rVV10 run on TiHf3SSe7 in P3m1, #156 finished: volume per atom = 25 A^3/atom